CCSD(T)//ωB97X-D3(BJ) predicts that the gas-phase dissociative ionization e⁻ + AlMe(OH2) → AlMe⁺ + H2O + 2 e⁻ (remark: not checked against measurements) has a thermochemical onset at 0 K of 8.12 eV.
B2GP-PLYP-D3(BJ)//ωB97X-D3(BJ) predicts that the CrF$_{3}$⁺ + O + 2e⁻ channel in electron ionization of gaseous CrOF$_{3}$ (remark: not checked against measurements; spin-contaminated) has a thermochemical onset at 0 K of 14.35 eV.
r²SCAN-D4//ωB97X-D3(BJ) predicts that the gas-phase dissociative ionization e⁻ + Ru(OMe) → Ru + OCH3⁺ (rearranged) + 2 e⁻ (remark: not checked against measurements; an atom's spin-orbit lowering may be too small) has a thermochemical onset at 0 K of 10.25 eV.
PBE0-D3(BJ)//ωB97X-D3(BJ) gives the gas-phase dissociative ionization e⁻ + Ta(NEtMe)3 → Ta(NEtMe)2 + NEtMe⁺ (rearranged) + 2 e⁻ (remark: not checked against measurements) a thermochemical onset at 0 K of 8.81 eV.
ωB97M-V//ωB97X-D3(BJ) gives the gas-phase dissociative electron attachment e⁻ + IrCp(CO)(PH3) → Ir(CO)(PH3)⁻ + Cp (remark: not checked against measurements) a thermochemical onset at 0 K of 2.96 eV.
CCSD(T)//ωB97X-D3(BJ) predicts that the gas-phase dissociative ionization e⁻ + CNMe → NMe⁺ (rearranged) + C + 2 e⁻ (parent molecule: methyl isocyanide) has a thermochemical onset at 0 K of 16.30 eV.
CCSD(T)//ωB97X-D3(BJ) predicts that electron-attachment-induced C$_{2}$H$_{4}$ loss from gas-phase Ru(C$_{2}$H$_{4}$)(CO)$_{2}$ giving Ru(CO)$_{2}$⁻ (remark: not checked against measurements) has a thermochemical onset at 0 K of 0.20 eV.
ωB97M-V//ωB97X-D3(BJ) predicts that the gas-phase dissociative electron attachment e⁻ + SiF3(SH) → SiF3⁻ + SH (remark: not checked against measurements) has a thermochemical onset at 0 K of 1.65 eV.
B2GP-PLYP-D3(BJ)//ωB97X-D3(BJ) predicts that the gas-phase dissociative ionization e⁻ + CuCp(NMe3) → Cu(NMe3) + Cp⁺ + 2 e⁻ (remark: not checked against measurements) has a thermochemical onset at 0 K of 11.57 eV.
ωB97M-V//ωB97X-D3(BJ) predicts that the dipolar dissociation (DD) channel e⁻ + InCl(OH)$_{2}$ → [OH]⁻ + [InCl(OH)]⁺ + e⁻ (gas phase) (remark: not checked against measurements) has a thermochemical onset at 0 K of 9.70 eV.
CCSD(T)//ωB97X-D3(BJ) gives electron-attachment-induced NH$_{2}$ loss from gas-phase Mo(NH$_{2}$)$_{3}$ giving Mo(NH$_{2}$)$_{2}$⁻ (remark: not checked against measurements) a thermochemical onset at 0 K of 3.00 eV.
PBE0-D3(BJ)//ωB97X-D3(BJ) gives the gas-phase dissociative electron attachment e⁻ + AsFCl → AsF + Cl⁻ (remark: not checked against measurements) a thermochemical onset at 0 K of -0.17 eV.
PBE0-D3(BJ)//ωB97X-D3(BJ) gives the gas-phase dissociative ionization e⁻ + Co(CO)(NO)(CNMe) → Co(NO)(CNMe)⁺ + CO + 2 e⁻ (CNMe: methyl isocyanide) (remark: not checked against measurements; a ground state's spin is unsure) a thermochemical onset at 0 K of 7.70 eV.
ωB97M-V//ωB97X-D3(BJ) gives the gas-phase dissociative ionization e⁻ + tBuCHO → tBu⁺ + HCO + 2 e⁻ (parent molecule: 2,2-dimethylpropanal) a thermochemical onset at 0 K of 10.01 eV.
r²SCAN-D4//ωB97X-D3(BJ) gives the gas-phase ion-pair formation e⁻ + Ga(allyl) → Ga⁺ + allyl⁻ + e⁻ (remark: not checked against measurements) a thermochemical onset at 0 K of 8.01 eV.
r²SCAN-D4//ωB97X-D3(BJ) predicts that electron-attachment-induced CH3 loss from gas-phase CH3CHFCH3 giving CH3CHF⁻ (parent molecule: 2-fluoropropane) (remark: not checked against measurements) has a thermochemical onset at 0 K of 3.64 eV.
r²SCAN-D4//ωB97X-D3(BJ) predicts that the electron-impact fragmentation of Ti(GeH$_{3}$)Cl$_{3}$ gas into a rearranged Ti(GeH$_{3}$)Cl$_{2}$⁺ cation and the atomic anion Cl⁻ (remark: not checked against measurements; a ground state's spin is unsure) has a thermochemical onset at 0 K of 8.53 eV.
PBE0-D3(BJ)//ωB97X-D3(BJ) predicts that the gas-phase ion-pair formation e⁻ + NiOCl → NiCl⁺ + O⁻ + e⁻ (remark: not checked against measurements) has a thermochemical onset at 0 K of 11.19 eV.
B2GP-PLYP-D3(BJ)//ωB97X-D3(BJ) gives O atom elimination from RuOF2 upon gas-phase electron capture to leave the RuF2⁻ anion (remark: not checked against measurements) a thermochemical onset at 0 K of 2.44 eV.
r²SCAN-D4//ωB97X-D3(BJ) gives the gas-phase negative-ion formation process CuS + e⁻ → S + Cu⁻ (remark: not checked against measurements) a thermochemical onset at 0 K of 1.94 eV.
B2GP-PLYP-D3(BJ)//ωB97X-D3(BJ) gives the gas-phase dissociative ionization e⁻ + BCl2(StBu) → BCl2 + StBu⁺ (rearranged) + 2 e⁻ (remark: not checked against measurements) a thermochemical onset at 0 K of 10.72 eV.
ωB97M-V//ωB97X-D3(BJ) gives the gas-phase dissociative electron attachment e⁻ + ZnHMe → ZnH⁻ + CH3 (remark: not checked against measurements) a thermochemical onset at 0 K of 2.33 eV.
PBE0-D3(BJ)//ωB97X-D3(BJ) gives electron-attachment-induced OH loss from gas-phase Ir(OH)$_{3}$ giving Ir(OH)$_{2}$⁻ (remark: not checked against measurements) a thermochemical onset at 0 K of 1.40 eV.
B2GP-PLYP-D3(BJ)//ωB97X-D3(BJ) predicts that the gas-phase dissociative ionization e⁻ + TaF4(SMe) → TaF4 + SMe⁺ + 2 e⁻ (remark: not checked against measurements) has a thermochemical onset at 0 K of 12.49 eV.